Ge4Sb2S7 [R-3m], -2% uniaxial strain along [1-100]
functional: hybrid DFT (HSE06)
calculated band gap: 0.52 eV

Zn$_8$S$_6$TeSe [#6]
functional: hybrid DFT (HSE06)
onset of strong absorption (10 per μm): 4.378 eV
reflectance at 589 nm: 17.85 %
refractive index at 589 nm: 2.463
extinction coefficient at 589 nm: 0.000
refractive index at 193 nm: 2.869
extinction coefficient at 193 nm: 1.755